LiMnRuO4 (lithium manganese ruthenium oxide) (space group P3121), element: Li | r2SCAN+U | computed bandgap after full lithium extraction 0.00 eV